## BaPdSb [P63/mmc]
MS1 results
DOS within ~0.2 eV of EF: 0.821 states/eV per atom

## Nb3Cr2Mo4 [P-3m1], on the lattice of Nb3W2Mo4
SCAN results
remark: doubtful
DOS within ~0.2 eV of EF: 0.667 states/eV per atom

## CoAg₄ [Ibam]
optB88-vdW results
DOS within ~0.2 eV of EF: 0.722 states/eV per atom
spin polarization around the Fermi energy: -60.10 %
maximum local spin moment: 1.548 μB

## As2O2Te [I4/mmm]
HSE12 results
DOS within ~0.2 eV of EF: 0.100 states/eV per atom

## C49 zirconium disilicide, (010) in-plane biaxial strain of +1%
r²SCAN results
DOS within ~0.2 eV of EF: 0.231 states/eV per atom
total energy per atom referenced to zero strain: 2.991 meV atom⁻¹
mean in-plane stress (negative in compression): 2.860 GPa

## TiWAl6 [C2/m], -1% uniaxial strain along [100]
GGA-PBEsol results
DOS within ~0.2 eV of EF: 0.236 states/eV per atom
total energy per atom referenced to zero strain: 1.226 meV atom⁻¹
uniaxial stress (+ tensile, − compressive): -2.563 GPa

## Cu3SbTe4 [I-42m], +3% biaxial strain in the (001) plane
HSE06 results
DOS within ~0.2 eV of EF: 0.123 states/eV per atom

## BiAg₃Se₄ [I4̄2m], (001) in-plane biaxial strain of -2.4%
GGA-PBEsol results
DOS within ~0.2 eV of EF: 0.580 states/eV per atom
total energy per atom referenced to zero strain: 2.900 meV atom⁻¹
mean in-plane stress (negative in compression): -0.673 GPa

## Mo₄W₄Ta [I4/mmm]
GGA-PBEsol results
DOS within ~0.2 eV of EF: 0.479 states/eV per atom
Voigt–Reuss–Hill shear modulus: 140.6 GPa
polycrystalline Young's modulus (Hill): 363.7 GPa
elastic tensor component C11: 513.7 GPa
elastic tensor component C12: 184.2 GPa
elastic tensor component C13: 181.9 GPa

## Ta7Fe [Im-3m]
GGA-PBEsol results
DOS within ~0.2 eV of EF: 1.182 states/eV per atom

## Pt₇Mn [I4/mmm], +1% strain applied along the [110] axis
N12 results
DOS within ~0.2 eV of EF: 1.161 states/eV per atom
spin polarization around the Fermi energy: 21.38 %
maximum local spin moment: 3.569 μB

## PuNTe [P4/nmm], +3% biaxial strain in the (001) plane
HSE06 results
DOS within ~0.2 eV of EF: 0.371 states/eV per atom
spin polarization around the Fermi energy: 6.19 %
maximum local spin moment: 3.676 μB

## Ba₂ZnAsBi [Cmc2₁]
WC results
DOS within ~0.2 eV of EF: 0.220 states/eV per atom

## Au4Ag2Bi3 [C2/m]
rVV10 results
DOS within ~0.2 eV of EF: 0.378 states/eV per atom

## Co₂La₂Mg [Cmmm], +1.2% strain applied along the [001] axis
BEEF-vdW results
DOS within ~0.2 eV of EF: 1.075 states/eV per atom
spin polarization around the Fermi energy: -31.11 %
maximum local spin moment: 0.966 μB

## In₅Co₄Fe [P4/mmm]
r²SCAN results
DOS within ~0.2 eV of EF: 0.570 states/eV per atom
maximum local spin moment: 2.881 μB

## CuNiY [Pmma], (100) in-plane biaxial strain of -1%
r²SCAN results
DOS within ~0.2 eV of EF: 0.639 states/eV per atom
total energy per atom referenced to zero strain: 1.097 meV atom⁻¹
mean in-plane stress (negative in compression): -0.971 GPa

## Co₂Ag₂In₃Sb₃ [P3m1]
HSE12s results
DOS within ~0.2 eV of EF: 0.356 states/eV per atom

## RuCu2O5 [I4mm]
r²SCAN+rVV10 results
DOS within ~0.2 eV of EF: 0.225 states/eV per atom

## Co4PtNi [P-6m2]
r²SCAN results
DOS within ~0.2 eV of EF: 0.581 states/eV per atom
spin polarization around the Fermi energy: -51.63 %
Voigt–Reuss–Hill shear modulus: 111.5 GPa
polycrystalline Young's modulus (Hill): 287.4 GPa
elastic tensor component C11: 405.8 GPa
elastic tensor component C12: 159.2 GPa

## Al₃PtW₂ [R3̄m], using the Ta₂PtAl₃ cell parameters
WC results
DOS within ~0.2 eV of EF: 0.466 states/eV per atom

## TaHf₅GeC₃ [P3m1]
HSE06 results
DOS within ~0.2 eV of EF: 0.266 states/eV per atom

## W2Zr3N5 [P-6m2], on the lattice of W2Mo3N5
SCAN results
DOS within ~0.2 eV of EF: 0.209 states/eV per atom

## monoclinic NbTe2 [C2/m], -1.5% biaxial strain in the (100) plane, other dimensions held
GGA-PBEsol results
DOS within ~0.2 eV of EF: 0.415 states/eV per atom
total energy per atom referenced to zero strain: 5.267 meV atom⁻¹
mean in-plane stress (negative in compression): -1.996 GPa

## WLuO₄ [Cmmm]
GGA-PBEsol results
DOS within ~0.2 eV of EF: 0.469 states/eV per atom
Voigt–Reuss–Hill shear modulus: 75.85 GPa
polycrystalline Young's modulus (Hill): 202.2 GPa
Hill-averaged Poisson ratio: 0.333
vL (polycrystal): 5.668 km/s
transverse acoustic velocity vT in polycrystalline form: 2.839 km/s

## Y₂Co₂CIn₂ [C2/m], under 2.5 GPa pressure
MGGAC results
DOS within ~0.2 eV of EF: 0.563 states/eV per atom

## Ga₅Cu₃Ru [I4̄m2]
WC results
DOS within ~0.2 eV of EF: 0.443 states/eV per atom

## RuNiF₆ [P312]
GGA-PBEsol results
DOS within ~0.2 eV of EF: 0.609 states/eV per atom
spin polarization around the Fermi energy: -99.90 %
maximum local spin moment: 1.688 μB

## AlCu₆Ge [P4/mmm]
HISS results
DOS within ~0.2 eV of EF: 0.181 states/eV per atom

## Bi₂ScSe₄ [R3̄m]
HISS results
DOS within ~0.2 eV of EF: 0.372 states/eV per atom

## Ag₂SrSi₂ [I4/mmm], (001) in-plane biaxial strain of -2%
r²SCAN results
DOS within ~0.2 eV of EF: 0.271 states/eV per atom
total energy per atom referenced to zero strain: 6.806 meV atom⁻¹
mean in-plane stress (negative in compression): -2.767 GPa

## TiW3C2N2 [P3m1]
OFR2 results
DOS within ~0.2 eV of EF: 0.315 states/eV per atom
spin polarization around the Fermi energy: -13.19 %
maximum local spin moment: 0.497 μB